{"formula": "tetragonal La2 O1(110)", "sg": "P4/mmm", "case": "5.1 Å slab", "xc": "BLYP", "remark": "doubtful: it includes the strain energy of another functional's geometry", "surface energy [J/m²]": 0.53}
{"formula": "monoclinic O3 Ti1 W1(001)", "sg": "C2/m", "case": "13.3 Å slab", "xc": "LDA", "remark": "doubtful: it includes the strain energy of another functional's geometry", "surface energy [J/m²]": 1.31}
{"formula": "ZrNb2C2", "sg": "Immm", "case": "(100) surface, 4.8 Å film", "xc": "PET-OMAD-S (machine-learned potential)", "surface energy [J/m²]": 3.16}
{"formula": "Sr2Cu", "sg": "C2/m", "case": "(010) surface, 8.6 Å film", "xc": "HSE06", "remark": "doubtful: it includes the strain energy of another functional's geometry", "surface energy [J/m²]": 0.51}
{"formula": "SrTaF7", "sg": "P21/m", "case": "(010) surface, 7.2 Å film", "xc": "MS-PBEl", "remark": "doubtful: it includes the strain energy of another functional's geometry", "surface energy [J/m²]": 0.14}
{"formula": "trigonal Ba1 Sb2 Zn2(112̄0)", "sg": "P3̄m1", "case": "6.8 Å slab", "xc": "r2SCAN", "surface energy [J/m²]": 0.43}
{"formula": "AgAl", "sg": "P4/mmm", "case": "(100) surface, 12.8 Å film", "xc": "HSE06", "remark": "doubtful: it includes the strain energy of another functional's geometry", "surface energy [J/m²]": 0.86}
{"formula": "trigonal Ag1 Au1(101̄0)", "sg": "P3̄m1", "case": "9.9 Å slab", "xc": "LDA (VWN)", "remark": "doubtful: it includes the strain energy of another functional's geometry", "surface energy [J/m²]": 1.18}
{"formula": "Ti5Ga3", "sg": "I4/mcm", "case": "(101) surface, 8.9 Å film", "xc": "r2SCAN", "surface energy [J/m²]": 1.91}
{"formula": "hexagonal Al2 C1(101̄0)", "sg": "P6₃/mmc", "case": "13.5 Å slab", "xc": "r2SCAN", "surface energy [J/m²]": 1.27}
{"formula": "SrMgLaIn", "sg": "F-43m", "case": "(110) surface, 14.0 Å film", "xc": "PET-OMAD-S (machine-learned potential)", "surface energy [J/m²]": 0.55}
{"formula": "orthorhombic S1 Sb1 Sc2(001)", "sg": "Pnma", "case": "6.5 Å slab", "xc": "PBEsol", "surface energy [J/m²]": 1.49}
{"formula": "monoclinic Al1 C4 Nb2 Ti1(010)", "sg": "C2/m", "case": "4.6 Å slab", "xc": "HSE06", "remark": "doubtful: it includes the strain energy of another functional's geometry", "surface energy [J/m²]": 3.61}
{"formula": "tetragonal Ir4 Ni1 W5(101)", "sg": "P4/mmm", "case": "10.8 Å slab", "xc": "LDA", "remark": "doubtful: it includes the strain energy of another functional's geometry", "surface energy [J/m²]": 3.66}
{"formula": "Ir2Cu3", "sg": "R-3m", "case": "(10-11) surface, 4.6 Å film", "xc": "PBEsol", "surface energy [J/m²]": 2.46}
{"formula": "Pd4Te", "sg": "P-421c", "case": "(001) surface, 11.5 Å film", "xc": "PET-OMat-S (machine-learned potential)", "surface energy [J/m²]": 0.91}